Y2Co15Ga2 (#166)
functional: DFT-r2SCAN
calculated band gap: 0.00 eV

KNa4CuO3 (#99)
functional: DFT-HSE06
calculated least direct gap: 3.37 eV

CsMnI3 (Pm-3m)
functional: r²SCAN+rVV10
largest atomic moment: 4.48 μB
magnetisation: 0.00 T
lead of parallel spins over the best other order: -55 meV per magnetic atom
observed: CsMnI3 (phase not stated): ordered moment = 3.7 μB (for Mn, at 0 K, neutron diffraction)

LuOBr (#129)
functional: r²SCAN+D4
exfoliation energy: 12.5 meV/Å²

KLaMgMoO6 (F-43m)
functional: DFT-r2SCAN
formation energy: -2.74 eV/atom

ordered Ba0.5Sr0.5Cu2O2 (#119)
functional: DFT-r2SCAN
shear modulus: 25 GPa
Young's modulus: 68 GPa

KCoMnF7 (#74)
functional: a test of r²SCAN+U's magnetic order (no splitting calculated)
mean altermagnetic splitting in HSE06: 0.000 eV

Cs2TlSn2 (#15)
functional: DFT-PBE
formation energy: -0.24 eV/atom

NaAuHfF6 (#174)
functional: DFT-r2SCAN
volume: 12.2 Å³/atom

CsMnCl4 (R-3)
functional: r²SCAN+U
density: 3.01 g/cm³
energy above competing phases: 29 meV/atom

Pb2LuTaO6 (#79)
functional: DFT-HSE06
calculated least direct gap: 3.53 eV

FeSnF5 (#79)
functional: DFT-r2SCAN
largest atomic moment: 3.90 μB
magnetisation: 0.00 T
lead of parallel spins over the best other order: -41 meV per magnetic atom